Calculated properties

We ran DFT (r2SCAN) on YAuZnGa2 [I-4m2, tetragonal] and found that its wavelength (dip in reflectance) is 530 nm and its reflectance (dip in reflectance) is 45 %.
When CaY2S3 [Immm, orthorhombic] is calculated with DFT (r2SCAN), the wavelength (dip in reflectance) is 440 nm and the reflectance (dip in reflectance) is 4 %.
We ran DFT (r2SCAN) on Y7Ir3 [P6_3mc, hexagonal] and found that its wavelength (dip in reflectance) is 540 nm and its reflectance (dip in reflectance) is 44 %.
We ran DFT (r2SCAN) on Ti2CdC [P63/mmc] and found that its wavelength (dip in reflectance) is 560 nm and its reflectance (dip in reflectance) is 40 %.
When YScAg [I4mm, tetragonal] is calculated with DFT (r2SCAN), the wavelength (dip in reflectance) is 690 nm and the reflectance (dip in reflectance) is 48 %.
We ran DFT (r2SCAN) on GaSnS2 [I4/mcm, tetragonal] and found that its wavelength (dip in reflectance) is 450 nm and its reflectance (dip in reflectance) is 23 %.
We ran DFT (r2SCAN) on B2 YIr and found that its wavelength (dip in reflectance) is 470 nm and its reflectance (dip in reflectance) is 27 %.
We ran DFT (r2SCAN) on BaPtGeSi2 [I4mm] and found that its wavelength (dip in reflectance) is 570 nm and its reflectance (dip in reflectance) is 44 %.
We ran DFT (r2SCAN) on MgHfRuPt [F-43m] and found that its wavelength (dip in reflectance) is 470 nm and its reflectance (dip in reflectance) is 39 %.
We ran DFT (r2SCAN) on CaZn2AlSi [I-4m2, tetragonal] and found that its wavelength (dip in reflectance) is 410 nm and its reflectance (dip in reflectance) is 56 %.
When SrNi4Sn2 [I4/mcm] is calculated with DFT (r2SCAN), the wavelength (dip in reflectance) is 470 nm and the reflectance (dip in reflectance) is 37 %.
We ran DFT (r2SCAN) on UCo4Sn [F-43m] and found that its wavelength (dip in reflectance) is 490 nm and its reflectance (dip in reflectance) is 53 %.
We ran DFT (r2SCAN) on Ni2HfAl [P6_3/mmc, hexagonal] and found that its wavelength (dip in reflectance) is 600 nm and its reflectance (dip in reflectance) is 40 %.
We ran DFT (r2SCAN) on RhNb3Te6 [P6_322, hexagonal] and found that its wavelength (dip in reflectance) is 570 nm and its reflectance (dip in reflectance) is 39 %.
We ran DFT (r2SCAN) on La2NiIn10 [I4/mmm] and found that its wavelength (dip in reflectance) is 530 nm and its reflectance (dip in reflectance) is 59 %.
We ran DFT (r2SCAN) on La5Ir3Ga2 [I2_13, cubic] and found that its wavelength (dip in reflectance) is 560 nm and its reflectance (dip in reflectance) is 46 %.
We ran DFT (r2SCAN) on MAX-phase niobium gallium carbide and found that its wavelength (dip in reflectance) is 620 nm and its reflectance (dip in reflectance) is 47 %.
We ran r2SCAN+rVV10 on Sb2Br9 [P-3m1, trigonal] and found that its wavelength (dip in reflectance) is 520 nm and its reflectance (dip in reflectance) is 7 %.
We ran DFT (r2SCAN) on Cu3ZrSe4 [Amm2, orthorhombic] and found that its wavelength (dip in reflectance) is 390 nm and its reflectance (dip in reflectance) is 25 %.
When SrYPt2Zn2 [P-3m1, trigonal] is calculated with DFT (r2SCAN), the wavelength (dip in reflectance) is 430 nm and the reflectance (dip in reflectance) is 43 %.
We ran r2SCAN+rVV10 on tantalum diselenide [R-3m, rhombohedral] and found that its wavelength (dip in reflectance) is 420 nm and its reflectance (dip in reflectance) is 19 %.
When Sc6NiBi2 [P-62m, hexagonal] is calculated with DFT (r2SCAN), the wavelength (dip in reflectance) is 550 nm and the reflectance (dip in reflectance) is 40 %.
When ZrAgGaAl [Pmmm, orthorhombic] is calculated with DFT (r2SCAN), the wavelength (dip in reflectance) is 650 nm and the reflectance (dip in reflectance) is 46 %.
We ran DFT (r2SCAN) on LaIr3P [I4mm, tetragonal] and found that its wavelength (dip in reflectance) is 390 nm and its reflectance (dip in reflectance) is 47 %.
We ran DFT (r2SCAN) on CeCo4B4-type HoRh4B4 and found that its wavelength (dip in reflectance) is 500 nm and its reflectance (dip in reflectance) is 48 %.
When Ca4AuBi [P2_1/m, monoclinic] is calculated with DFT (r2SCAN), the wavelength (dip in reflectance) is 540 nm and the reflectance (dip in reflectance) is 39 %.
We ran DFT (r2SCAN) on Sr2Ca2Au3 [R-3m, rhombohedral] and found that its wavelength (dip in reflectance) is 430 nm and its reflectance (dip in reflectance) is 21 %.
We ran DFT (r2SCAN) on MnCoAl2 [P4/mmm, tetragonal] and found that its wavelength (dip in reflectance) is 690 nm and its reflectance (dip in reflectance) is 47 %.
When scandium monotelluride [P6_3/mmc, hexagonal] is calculated with DFT (r2SCAN), the wavelength (dip in reflectance) is 540 nm and the reflectance (dip in reflectance) is 18 %.
We ran DFT (r2SCAN) on TaRu [Cmmm, orthorhombic] and found that its wavelength (dip in reflectance) is 500 nm and its reflectance (dip in reflectance) is 52 %.
When rutile chromium dioxide is calculated with r2SCAN+U, the wavelength (dip in reflectance) is 600 nm and the reflectance (dip in reflectance) is 10 %.
When La3N2Br [P6_3/mmc, hexagonal] is calculated with DFT (r2SCAN), the wavelength (dip in reflectance) is 550 nm and the reflectance (dip in reflectance) is 8 %.